Computed values

SevenNet-l3i5 (machine-learned potential) predicts that La₃Fe₂Sn₇ in Cmmm has a volume of 25.6 Å³ per atom.